Q: What does r2SCANh give for Mg2HgZnS4 (space group I-42m) (+0.75% shear strain between [100] and [001])?
A: The calculated VBM–CBM gap is 2.79 eV.

Task: estimate the DFT (r2SCAN) result for orthorhombic WTeO6 (space group Cmmm) (biaxially strained by +1.6% in the (100) plane).
Answer: calculated VBM–CBM gap 1.39 eV

Task: estimate the DFT (PBEsol) result for rhombohedral Zr2Co3Ni (space group R-3m).
Answer: calculated VBM–CBM gap 0.00 eV

Task: estimate the HSE12 result for PbHgZn2Te4 (space group P3m1).
Answer: calculated VBM–CBM gap 1.42 eV

Q: What does TPSSh give for β-Li3PO4?
A: The calculated VBM–CBM gap is 7.32 eV.
Experiment gives Li3PO4 (γ, Pnma) a band gap of 8.0 eV (single crystal).

Q: What does WC give for orthorhombic Pt5Ag (space group Cmmm)?
A: The calculated VBM–CBM gap is 0.00 eV.

Task: estimate the WC result for monoclinic Ta3Si4Ge2 (space group C2).
Answer: calculated VBM–CBM gap 0.00 eV

Q: What does HSE06+D3(BJ) give for C2Br3N (space group P21/c) (at 1.5 GPa)?
A: The calculated VBM–CBM gap is 4.04 eV.

Q: What does DFT (LDA) give for rhombohedral Sb4S3 (space group R-3m)?
A: The calculated VBM–CBM gap is 0.00 eV.

Q: What does hybrid DFT (HSE06) give for SrAgAs (space group I41md)?
A: The calculated VBM–CBM gap is 0.27 eV.

Task: estimate the hybrid DFT (HSE06) result for Sc3RuIr2Al3 (space group P-62m).
Answer: calculated VBM–CBM gap 0.00 eV

Q: What does GW (G0W0@r2SCAN) give for C10H12N2 (space group P21/c) (at 1.5 GPa)?
A: The calculated VBM–CBM gap is 6.22 eV.